{"formula": "substitutional Si at the Ni site of the Σ5 (210)[001] symmetric tilt grain boundary in CsCl-type NiAl", "case": "substituting for Ni 0.3 Å from the boundary plane, one solute atom per 0.73 nm²", "xc": "r2SCAN meta-GGA", "remark": "not checked against measurements", "solute binding energy relative to a substitutional site in bulk NiAl, negative if bound [eV]": -1.37}
{"formula": "rock-salt ScS", "sg": "Fm-3m", "case": "r2SCAN structure", "xc": "r2SCAN meta-GGA", "ρ₀λ product (constant mean free path approximation) [×10⁻¹⁶ Ω m²]": 8.63}
{"formula": "elementary reaction Ir(acac)3(ads) → Ir(acac)2(ads) + acac(ads) on the Ir(211) surface", "case": "acac: acetylacetonate", "xc": "RPBE//rev-vdW-DF2", "remark": "this method puts whole depositions too far uphill", "energy of reaction with all species adsorbed separately [eV]": -2.54}
{"formula": "asymmetric 35.4° grain boundary (1 -4 1)/(-11 -4 5) (Σ27) in CsCl-type ScAl", "xc": "RPBE", "remark": "not checked against measurements; a lower structure may exist; may depend on the cell's size", "grain boundary energy per unit area [J/m^2]": 0.6}